Formula; System; Theory; Remark; Mean As–host bond length ⟨d⟩ at a site in the outermost atomic layer [angstrom]; Average bond distance ⟨r⟩ to the surrounding host atoms for As in the second atomic plane [angstrom]; Average As–host bond length for As in the third atomic layer [angstrom]; Mean length of the As atom's bonds to the host (in the fourth atomic layer) [Å]; Average bond length between an As atom in the sixth atomic layer and its host neighbors [angstrom]; Mean length of the As atom's bonds to the host (in the top atomic layer, without that site's Cl) [Å]
Cl-terminated Si(110); neutral As atom on Si's site, lateral cell area of 1.25 nm²; r²SCAN+rVV10; includes the strain of a crowded layer; 2.42; 2.40; 2.43; 2.43; 2.43; 2.37